First-principles data

compound	space group	system	method	remark	result
cubic yttria	Ia-3, cubic	complex of aluminum at the yttrium position and germanium at the yttrium position (AlY–GeY), charge +1, on the Y site with 6 O at 2.28 Å and the Y site with 6 O at 2.25 to 2.33 Å, atom: Ge with 4 O at 1.78 to 1.83 Å, part of the defect	r2SCAN ΔSCF	such values missed their lab check	core-level Ge 2p binding-energy shift (relative to Ge on Y's site at charge +1) -0.18 eV; initial-state part of the Ge 2p shift (relative to Ge on Y's site at charge +1) -0.20 eV; final-state (screening) part of the Ge 2p shift (relative to Ge on Y's site at charge +1) 0.02 eV
beta-gallium(III) oxide	C2/m, monoclinic	silicon in an interstitial position (Si_i), defects of charge +4 at 1×10²⁰ cm⁻³, no scattering by free electrons or holes, mean over crystal directions	r2SCAN + T-matrix and Boltzmann transport	this method missed its lab check on dopants that give free carriers; the defect's scattering is probably a little low; probably a little high, from the phonon mesh; rough, as a distortion around the defect is nearly unstable	reduction of the lattice thermal conductivity at 300 K 50 %; added thermal resistivity at 300 K 53 m K/kW
monoclinic zirconium dioxide	-	complex of niobium at the zirconium position and fluorine in an interstitial position (Nb_Zr–F_i), charge -1, spin 1/2, about C1 symmetry, nucleus: Nb with 7 O at 1.97 to 2.39 Å, part of the defect and with the most spin	PBEsol on HSE06 geometries	transition-metal guests' couplings missed their lab check; the orbital term is left out, and may be large	axial ⁹³Nb hyperfine coupling b (A∥ = a + 2b) -84.8 MHz
MoO2Cl2 adsorbed on the clean adatom–rest-atom reconstructed Si(111)-(2×2) surface	-	molecular adsorption, coverage 0.65 nm⁻²	r2SCAN+rVV10	not fully relaxed; at best metastable, as a reacted form is lower in r2SCAN+rVV10	deformation energy of the surface 0.64 eV; deformation energy of the adsorbate 3.21 eV; interaction energy of the deformed adsorbate and surface -6.81 eV; nonlocal dispersion term of the adsorption energy -0.35 eV; zero-point energy change on adsorption 0.02 eV; highest harmonic wavenumber of the adsorbate 841 cm-1
bare GaN(10-10) surface	-	C atom (bonded to 3 H and N; one of 2 alike) of intact adsorbed HNMe2, adsorbate coverage of 1.01 per nm²	r2SCAN ΔSCF on r2SCAN+rVV10 geometries	not checked against measurements	core-level C 1s binding-energy shift (relative to C bonded to 3 H and N in gaseous HNMe2) 0.09 eV; initial-state part of the C 1s shift (relative to C bonded to 3 H and N in gaseous HNMe2) 1.69 eV; final-state (screening) part of the C 1s shift (relative to C bonded to 3 H and N in gaseous HNMe2) -1.60 eV
rutile SnO2	P42/mnm	As on O's site, charge +3, As relaxed off the site, like an interstitial beside a vacancy	DFT-HSE06	-	distance from As to O (the 2 nearest O among the neighbors of As and of its starting site) 1.82 Å; stretching force constant between As and O (the 2 nearest O among the neighbors of As and of its starting site) 15.0 eV/Å²; distance from As to Sn (the nearest Sn among the neighbors of As and of its starting site) 2.46 Å; stretching force constant between As and Sn (the nearest Sn among the neighbors of As and of its starting site) 15.2 eV/Å²; distance from As to Sn (the 2nd to 3rd nearest Sn among the neighbors of As and of its starting site) 3.10 Å; stretching force constant between As and Sn (the 2nd to 3rd nearest Sn among the neighbors of As and of its starting site) 2.0 eV/Å²
Se-substituted tetragonal ZrO2 (P42/nmc) with Se on 3.12% of the anion sites	-	σ = 0, Zr32O62Se2 supercell	r2SCAN+rVV10	not checked against measurements; the tetragonal cell is distorted, and is tetragonal only on average	shortest edge of the pseudocubic cell 5.140 Å; middle edge of the pseudocubic cell 5.152 Å; longest edge of the pseudocubic cell 5.296 Å
S_O near the amorphous SiO2/MoS2 monolayer heterointerface	-	3.2 Å into the amorphous SiO2 from interface 2, at a site bonded to 2 Si, Fermi level at the VBM of monolayer MoS2, against orthorhombic S8 and O2 molecules	HISS	one site in one model; not checked against measurements	formation energy (charge 0) 3.61 eV